formula & space group & system & theory & remark & result \\
\hline
Ti$_{4}$CoPd & No. 123 & neutral missing titanium atom ($\mathrm{V_{Ti}}$) (13-fold site), 24-atom cell, from the pure elements & PET-OMat-S (machine-learned potential) & - & defect formation energy 2.86 eV \\
Fe$_{6}$AlGe & No. 187 & neutral missing iron atom ($\mathrm{V_{Fe}}$) (site 2 of 2), 24-atom cell & DFT (r2SCAN) & - & density of states within about 0.4 eV of the Fermi energy 0.583 states/eV per atom; electron spin polarization in an energy window around E$_{F}$ -40.44 %; cell spin magnetic moment 43.26 Bohr magnetons; maximum local spin moment 2.742 Bohr magnetons \\
Zr$_{6}$GeBi$_{2}$(10$\bar{1}$0) slab & No. 189 & 13.2 Å film & DFT (LDA) & - & density of states within about 0.2 eV of the Fermi energy 0.858 states/eV per atom \\
Ca3Ni7Si2 & R-3m & - & DFT (r2SCAN) & - & calculated electronic band gap 0.00 eV \\
RuPt(11$\bar{2}$0) slab & No. 187 & 5.5 Å film & DFT (LDA) & - & density of states within about 0.2 eV of the Fermi energy 1.711 states/eV per atom \\
Ta$_{2}$Ge(101) slab & No. 140 & 4.0 Å film & HISS & - & work function φ 4.37 eV \\
Sc$_{4}$S & No. 166 & - & DFT (PBEsol) & - & density of states within about 0.2 eV of the Fermi energy 1.321 states/eV per atom; polycrystalline shear modulus in the Voigt-Reuss-Hill approximation 30.53 GPa; isotropic Young's modulus in the Voigt–Reuss–Hill (VRH) scheme 79.12 GPa; elastic stiffness coefficient c$_{11}$ 120.0 GPa; elastic stiffness coefficient c$_{12}$ 42.27 GPa; elastic stiffness coefficient c$_{13}$ 31.40 GPa \\
BaSr$_{2}$CaZr$_{2}$Ti$_{2}$O$_{12}$ & No. 160 & - & LAK & - & harmonic mean of the directional hole effective masses 1.425 m_0 \\
Pd$_{2}$InSb(001) slab & No. 14 & 9.2 Å film & DFT (PBEsol) & - & γ$_{surf}$ 1.28 J/m^2 \\
hexagonal GeSb$_{4}$Te$_{7}$ & No. 164 & nickel-for-germanium substitution ($\mathrm{Ni_{Ge}}$), 1 in 4 & rVV10 & - & cell spin magnetic moment 2 Bohr magnetons; maximum local spin moment 0.993 Bohr magnetons \\
PtAg8 & I4/mmm & - & hybrid DFT (HSE06) & - & density of states within about 0.4 eV of the Fermi energy 0.188 states/eV per atom \\
LaZrSi & No. 129 & niobium-for-zirconium substitution ($\mathrm{Nb_{Zr}}$), 1 in 8 & PET-OMat-S (machine-learned potential) & - & ΔE$_{sub}$ 0.19 eV \\
Zr$_{3}$TaTe$_{8}$ & No. 166 & two-dimensional crystal, 1 layer & PET-MAD-S 1.6 (machine-learned potential) & doubtful: it includes the strain energy of another functional's geometry & formation enthalpy -0.87 eV/atom \\
Mg2Pd4AuBi & R-3m & - & vdW-DF-cx & - & density of states within about 0.4 eV of the Fermi energy 0.389 states/eV per atom \\
RhGa4Al & I4/mcm & - & PET-OMat-S (machine-learned potential) & - & bulk modulus 89 GPa \\
CaMg$_{5}$Se$_{6}$ & No. 12 & neutral calcium antisite on the magnesium site ($\mathrm{Ca_{Mg}}$) (site 2 of 3), 36-atom cell, from the pure elements & BEEF-vdW & doubtful: it includes the strain energy of another functional's geometry & defect formation energy -1.36 eV \\